Calculations on mobile holes (h⁺) in KH$_{3}$FPO$_{4}$ in P2$_{1}$/c with HSE06 + SOC (remark: The holes are so heavy that they may hop rather than move in bands, which the calculation assumes) yield a Seebeck coefficient at 600 K and a carrier concentration of 1e+18 cm⁻³ of 782 μV/K, a Seebeck coefficient at 600 K and a carrier concentration of 1e+19 cm⁻³ of 583 μV/K, a Seebeck coefficient at 600 K and a carrier concentration of 1e+20 cm⁻³ of 385 μV/K and a Seebeck coefficient at 600 K and a carrier concentration of 1e+21 cm⁻³ of 185 μV/K. With r²SCAN + SOC, we obtain for mobile holes (h⁺) in beryllium sulfate in I-4 (remark: The holes are so heavy that they may hop rather than move in bands, which the calculation assumes) a Seebeck coefficient at 600 K and a carrier concentration of 1e+18 cm⁻³ of 914 μV/K, a Seebeck coefficient at 600 K and a carrier concentration of 1e+19 cm⁻³ of 716 μV/K, a Seebeck coefficient at 600 K and a carrier concentration of 1e+20 cm⁻³ of 517 μV/K and a Seebeck coefficient at 600 K and a carrier concentration of 1e+21 cm⁻³ of 319 μV/K.